We ran r²SCAN+rVV10 on one Kr atom in amorphous SiO<sub>2</sub> containing one OH for every six silicon atoms (simulated as Si<sub>36</sub>O<sub>75</sub>H<sub>6</sub>) (saddle point at a single cell's diffusion bottleneck, whose center is 0.87 Å from the closest atom of the guest-free glass, closest contact d(Kr–H) = 2.74 Å) (remark: the glass is a bond-switching model) and found that its Bader charge on Kr is 0.02 e, its maximum host-atom displacement is 3.18 Å and its energy cost of deforming the glass is 0.87 eV.

We ran RPBE on rescaled r²SCAN geometries on Pd<sub>2</sub>Si (dipalladium silicide) in No. 189 (remark: not checked against measurements) and found that its bulk ballistic conductance per unit area along [1-210] at 300 K is 0.359 ×10¹⁵ S/m².

When SiGe (space group F-43m) doped with Pb to 1.5×10²¹ cm⁻³ (6.25% substitution of Ge) (ordered alloy, periodic array of neutral dopants, at the undoped r2SCAN lattice, no spin-orbit coupling) is calculated with HSE06 on r²SCAN geometries (remark: not checked against measurements), the energy of the L-point electron valley measured from the conduction-band edge, without doping is 0.426 eV and the shift of the L-point conduction band valley relative to E<sub>C</sub> after doping is 0.029 eV.

When HfCl4 adsorbed on α-cristobalite SiO2(101) with 4.9 Cl per nm² (coverage 0.61 per nm², intact) is calculated with RPBE-D3//r²SCAN+rVV10 (remark: not checked against measurements), the ΔE<sub>ads</sub> (negative means binding) is -0.25 eV.

We ran optB88-vdW//r²SCAN+rVV10 on the reaction MoO2Cl* + H2 → (MoO2Cl·H2)* (with its H-H bond parted) on hydroxylated monoclinic ZrO2(-111), with 4.5 bridging OH per nm², carrying the product of O-H* + MoO2Cl2 → O-MoO2Cl* + HCl (surface cell area 1.33 nm²) (remark: not checked against measurements; a structure isn't fully relaxed; the precursor's own reaction is doubtful) and found that its ΔE<sub>r</sub> for forming the adsorbed products from the non-interacting reactants is 0.34 eV.

We ran rev-vdW-DF2//r²SCAN+rVV10 on the reaction Hf(NMe2)4 → Hf(NMe2)3* + NMe2* (dissociative adsorption) on Al(111) clean surface (1.10 nm² supercell) (remark: r2SCAN+rVV10 missed its lab check on barriers; a higher saddle may lie on the way; a lower path may exist; crowded by its periodic images; the saddle covers only part of the step; the saddle may be that of another motion) and found that its activation energy from the adsorbed state is 0.69 eV, its saddle-point energy relative to the separated reactants is -1.07 eV, its activation energy of the reverse reaction is 0.13 eV and its overall kinetic barrier (largest cumulative energy climb between any state and a later one) is 0.69 eV.

We ran rev-vdW-DF2 on CH<sub>3</sub>CCHC adsorbed on the Co/Si termination of CoSi(100) and found that its sum of net atomic Bader charges over the adsorbate is -1.88 e, its ΔWF on adsorption, 1.17 nm² per adsorbate is -0.34 eV and its highest harmonic wavenumber of the adsorbate is 3010 cm^-1.

When gaseous Ti(C10H11)Cl3 (C10H11 has SMILES c1cc2c([cH-]1)C1CCC2C1) (from the crystal with space group Pca21, 4 formula units per primitive cell) is calculated with rev-vdW-DF2, the μ is 5.32 D, the Ti-Cl bond length (avg.) is 2.232 Å and the Ti-C bond length (avg.) is 2.371 Å.

When Mo(NH<sub>2</sub>)Cl<sub>2</sub>* dissociation to MoCl<sub>2</sub>* + NH<sub>2</sub>* on β-Mo<sub>2</sub>N(001) (Mo/N termination) is calculated with RPBE//rev-vdW-DF2, the activation energy from the adsorbed reactant is 0.68 eV.

We ran HSE06 hybrid DFT on an O vacancy in a stack of amorphous SiO2 between W(110) electrodes with 1.8 more O per nm² (3.9 Å from the electrode's outer plane at interface 1, in the amorphous SiO2, at a site bonded to 2 Si, 8.8×10¹³ per cm²) (remark: one site in one model) and found that its number of electrons donated to the metal gate by the defect, Bader partitioning is 0.00 and its shortest Si-Si distance across the vacancy is 2.38 Å.

We ran ωB97M-V/C-PCM//B3LYP-D4 on the aqueous-phase oxidation of Ge(SiH<sub>3</sub>)(OH)<sub>2</sub>-SiH<sub>3</sub> (a model cluster for SiGe) with H<sub>2</sub>O<sub>2</sub> at the Ge-Si bond (stepwise oxidative pathway, 1 M etchant, 6 added explicit waters) (remark: this method missed its lab check; ωB97M-V's barriers for Ge and SiGe are far above those from measured etch rates) and found that its activation free energy at 25 °C (largest rise from the reactants or any earlier minimum) is 88.0 kJ/mol and its log₁₀(k<sub>TST</sub>/s⁻¹) per bond (25 °C, [etchant] = 1 M) is -2.6.

When the gas-phase dissociation GeOCl2 → GeOCl + Cl is calculated with ωB97M-V//ωB97X-D3(BJ) (remark: not checked against measurements), the bond dissociation energy D_0 is 3.28 eV.

When Mo (molybdenum) in No. 229 (uniaxial tension along [100] superimposed on a constant hydrostatic pressure of 8 GPa, other stress components relaxed, stress and strain relative to the hydrostatic state) is calculated with DFT (PBEsol), the σ<sub>true</sub> (tension, ε = 1%) is 4.36 GPa, the σ<sub>true</sub> (tension, ε = 2.5%) is 10.4 GPa, the σ<sub>true</sub> (tension, ε = 5%) is 18.9 GPa, the σ<sub>true</sub> (tension, ε = 7.5%) is 25.7 GPa, the σ<sub>true</sub> (tension, ε = 10%) is 30.4 GPa and the σ<sub>true</sub> (tension, ε = 11.2%) is 31.7 GPa.

We ran r2SCAN meta-GGA on an O atom (neighbours Ga at 1.86 Å (which has 3 O), Ga at 1.88 Å (4 O), In at 2.08 Å (5 O); 2.97 Å from the defect) at an O vacancy (charge +1; the missing O was bonded to 2 In and 1 Ga; nearest metals Ga at 1.8 Å, In at 2.3 Å, In at 2.4 Å, Ga at 3.2 Å and In at 3.4 Å) in amorphous InGaZnO4 of low density (5.24 g/cm³) (remark: a learned potential made the glass; this form is never the stable one in HSE06) and found that its s-orbital spin population in the atom's PAW sphere is 0.005 electrons and its p-projected spin density integrated over the atomic PAW sphere is 0.040 electrons.

We ran B2GP-PLYP-D3(BJ)//ωB97X-D3(BJ) on I-atom loss on electron ionization of gaseous WOI<sub>2</sub> (products: WOI⁺ + I + 2 e⁻) (remark: not checked against measurements) and found that its thermodynamic threshold (T = 0 K) is 11.58 eV.

We ran r²SCAN+rVV10 on Mo_4 cluster on 1L-MoS<sub>2</sub> (most stable structure that is 3D or stands on the surface) and found that its minimum intra-cluster Mo-Mo bond length is 2.15 Å, its min. distance to a surface sulfur atom is 2.28 Å, its overall charge state of the cluster from Bader charge analysis is 1.57 e, its net spin magnetisation of the cluster by Hirshfeld partitioning is 0.0 Bohr magnetons and its E<sub>adh</sub> (vs. isolated cluster at its as-adsorbed geometry, positive if bound) is 5.44 eV.

When an O atom (bonded to 2 In, 1 Ga and 1 Zn; 3.00 Å from the defect) at interstitial H (charge -1; as a hydroxyl; nearest metals Zn at 2.5 Å, Zn at 2.6 Å, Ga at 2.7 Å, In at 2.8 Å and Ga at 3.0 Å) in a-InGaZnO (In:Ga:Zn = 2:1:1) is calculated with r2SCAN meta-GGA (remark: such values missed their lab check; a learned potential made the glass; the structure isn't a minimum in HSE06; metals trap two of the electrons, and in HSE06 such forms are almost never as stable as charge +1; includes a lasting rearrangement of the glass), the ¹⁷O quadrupole coupling C_Q (eQV_zz/h) is 1.57 MHz and the EFG tensor asymmetry is 0.83.

We ran PBEsol on rescaled r²SCAN geometries on a free-standing 1.24 nm thick (100) film of CoSi2 in Fm-3m (9 atomic layers, both faces Si-terminated, with 7.1 N atoms/nm² adsorbed in an ordered layer on the top face, 300 K, current along [011]) (remark: not checked against measurements) and found that its Sharvin conductance per unit width with E<sub>F</sub> shifted by -0.2 eV is 10.0 G₀/nm, its Sharvin conductance per unit width with E<sub>F</sub> shifted by -0.1 eV is 9.47 G₀/nm, its Sharvin conductance per unit width with E<sub>F</sub> shifted by +0.1 eV is 8.85 G₀/nm and its Sharvin conductance per unit width with E<sub>F</sub> shifted by +0.2 eV is 8.79 G₀/nm.

We ran r2SCAN meta-GGA on a Zn atom (bonded to 4 O; 3.88 Å from the defect) at an O vacancy (charge 0; the missing O was bonded to 1 In and 3 Zn; nearest metals Zn at 1.7 Å, Zn at 1.8 Å, Zn at 2.1 Å, In at 2.2 Å and Zn at 2.9 Å) in non-crystalline In-Zn oxide of metal composition In:Zn = 1:5 (remark: such values missed their lab check; a learned potential made the glass; it may ionize in a larger cell) and found that its zinc-67 quadrupolar coupling C_Q is 25.8 MHz and its EFG tensor asymmetry is 0.35.

When the reaction Si-Si + H2O → Si-OH + H-Si of one molecule with one Si-Si bond in amorphous SiOₓ with x = 1.75 (modelled as Si40O70) (at one 2.29 Å bond picked for a low transition state and as typical, with the attacked Si bonded to 3 O and 1 Si, and the leaving Si to 3 O and 1 Si at angles of 100°, 109° and 120° to the bond) is calculated with transition-state theory on r²SCAN+rVV10 (remark: not checked against measurements; the glass is a bond-switching model; other bonds change too; no tunnelling or back reaction), the log10 of the pre-exponential factor in s⁻¹ at 25 °C, including the zero-point contribution is 15.1, the log10 of the rate constant in s⁻¹ from the pre-reaction complex at 400 °C is 2.9, the log10 per-bond rate (s⁻¹, equilibrated with 1 bar of gas, 400 °C) is -7.4, the log10 of the pre-exponential factor in s⁻¹ at 400 °C, including the zero-point contribution is 13.9, the log10 of the rate constant in s⁻¹ from the pre-reaction complex at 900 °C is 7.2 and the log10 per-bond rate (s⁻¹, equilibrated with 1 bar of gas, 900 °C) is -2.1.

When the Ti–Xe pair (neutral atoms, isolated) (lowest-energy state found, separate α and β spatial orbitals) is calculated with scalar-relativistic r²SCAN, the spin-squared expectation value ⟨S²⟩ at 1.2 Å is 6.07, the spin-squared expectation value ⟨S²⟩ at 1.3 Å is 6.02, the spin-squared expectation value ⟨S²⟩ at 1.4 Å is 6.03, the spin-squared expectation value ⟨S²⟩ at 1.5 Å is 6.02, the spin-squared expectation value ⟨S²⟩ at 1.6 Å is 2.28 and the spin-squared expectation value ⟨S²⟩ at 1.8 Å is 6.01.

When an O atom (bonded to 2 In and 2 Zn; 2.86 Å from the defect) at an O vacancy holding one H (charge -1; as H on metal; the missing O was bonded to 2 In and 1 Zn; nearest metals In at 1.6 Å, In at 2.1 Å, In at 2.2 Å, Zn at 2.6 Å and Zn at 3.1 Å) in a-InGaZnO (In:Ga:Zn = 3:1:1) is calculated with HSE06 on r²SCAN geometries (remark: such values missed their lab check; a learned potential made the glass; it may ionize in a larger cell; metals trap two of the electrons, and in HSE06 such forms are almost never as stable as charge +1), the ¹⁷O quadrupole coupling C_Q (eQV_zz/h) is -2.52 MHz.

When the 4H polytype of SiC (P6₃mc) with antimony substituted for 6.25% of its silicon atoms (3.0×10²¹ dopants per cm³) (neutral dopant in a periodic supercell, quasi-cubic site with 4 C neighbors, undoped r2SCAN lattice parameters, 3m site symmetry, without SOC) is calculated with TASK on r²SCAN geometries (remark: the same calculation in HSE06 missed its lab check; another form is close in energy, and other methods may prefer it), the c-axis electron conductivity mass of the pristine host under equivalent rigid-band n-type doping is 1.26 m₀ and the optical effective mass perpendicular to the c axis (undoped host, rigid bands, same electron concentration) is 0.376 m₀.

We ran ωB97M-V/SMD//B3LYP-D4 on the aqueous cleavage of the Si-O bond of Si-OH at a corner of the cube Si8O12, whose other corners bear H (a cluster model of SiO2) by HF with H3O⁺ (associative reaction path, 1 M etchant as a preformed complex, 3 added explicit waters) (remark: this method missed its lab check) and found that its gas-phase electronic contribution to the activation free energy at 25 °C is 12.9 kJ/mol, its continuum solvation contribution to ΔG‡ at 25 °C is -13.1 kJ/mol, its ΔZPVE term in ΔG‡ (25 °C) is 11.9 kJ/mol, its ΔH<sub>therm</sub> contribution to ΔG‡(25 °C) is -1.2 kJ/mol and its -TΔS term in the Gibbs free energy barrier at 25 °C is 60.9 kJ/mol.

When HCO adsorbate on PtSi(011) with Si termination, indexed with axes b < a < c is calculated with rev-vdW-DF2 (remark: this method missed its lab check), the formation energy relative to CH<sub>4</sub>(g), H<sub>2</sub>O(g) and H<sub>2</sub>(g) is 1.47 eV.

When wurtzite AlN alloyed with Yb at 8.33% of the cation sites (zero pressure, one Al<sub>44</sub>Yb<sub>4</sub>N<sub>48</sub> SQS) is calculated with r2SCAN meta-GGA (remark: not checked against measurements), the a-axis lattice parameter is 3.163 Å and the c-axis lattice constant is 5.019 Å.

When a surface Ru atom (bonded to H and 9 Ru, and to N of the adsorbate; 0.1 Å above the adsorbate-free surface's top heavy atom) beside the adsorbed product of the step NH2* → NH* + H* (earlier: NH2 is adsorbed alone) on clean Ru(0001) surface (surface coverage 0.99 nm⁻²) is calculated with RPBE ΔSCF on r²SCAN+rVV10 geometries (remark: the product may have lower forms), the BE(Ru 3d5/2) relative to the Fermi edge with single-line experimental calibration is 279.93 eV and the binding energy offset of the ruthenium 3d5/2 photoemission peak from the substrate's own peak is -0.07 eV.

When two-layer ZrSe<sub>2</sub> with antiparallel alignment and atomic planes ordered AbC AcB from bottom to top (sites labeled bottom to top, uppercase for anions, carriers induced equally by top and bottom gates, Fermi-Dirac occupations at 300 K, frozen geometry) is calculated with DFT-LDA (remark: not checked against measurements; rough if the carriers fill a light pocket), the electron chemical potential referenced to the valence band maximum (VBM) at a hole density p<sub>2D</sub> = 3×10¹³ cm⁻² is -153 meV, the electron chemical potential referenced to the valence band maximum (VBM) at a hole density p<sub>2D</sub> = 1×10¹³ cm⁻² is -62 meV, the electron chemical potential referenced to the valence band maximum (VBM) at a hole density p<sub>2D</sub> = 0.3×10¹³ cm⁻² is 4 meV, the Fermi level relative to the conduction band minimum at an electron density of 0.3×10¹³ cm⁻² is -49 meV, the Fermi level relative to the conduction band minimum at an electron density of 1×10¹³ cm⁻² is -17 meV and the Fermi level relative to the conduction band minimum at an electron density of 3×10¹³ cm⁻² is 18 meV.

We ran HSE06 hybrid DFT on interstitial B in GeAsSe in Pnna (with the pure elements as reservoirs) (remark: a lower state may be missing; the guest may have taken a host atom's site; not checked against measurements) and found that its formation energy for E<sub>F</sub> in the middle of the band gap is 2.01 eV, its q minimizing the formation energy E<sub>f</sub>(q) at E<sub>F</sub> = E<sub>g</sub>/2 above the VBM is 1 e and its defect formation energy at the valence band maximum (q = +1) is 0.86 eV.

When a shorted capacitor of tetragonal (P4mm) PbZr0.5Ti0.5O3 (001) between RuO2-ended SrRuO3(001) electrodes (17 cation planes thick, ending in PbO, ordered alloy, cubic perovskite SrRuO3 strained to fit the film, abrupt single-domain model, at the interface that the polarization points away from) is calculated with r²SCAN+rVV10 (remark: not checked against measurements), the number of contacts per unit area between film O and electrode Ru atoms is 6.3 per nm², the closest O(film)···Ru(electrode) contact is 1.84 Å and the mean contact distance d(O_film–Ru_electrode) is 1.87 Å.

We ran RPBE//r²SCAN+rVV10 on the reaction Si2Cl6 → SiCl3* + SiCl3* on clean TiN(100) (surface cell area 1.16 nm²) (remark: not checked against measurements) and found that its reaction energy from the separated reactants to the adsorbed products, with the surface annealed is -0.57 eV.

When the gas-phase dissociation Fe(CO)4(OH2) → Fe(CO)4 + H2O is calculated with ωB97M-V//ωB97X-D3(BJ) (remark: not checked against measurements; the double hybrid and the other functionals disagree; a ground state's spin is unsure), the bond dissociation energy D_0 is 0.34 eV.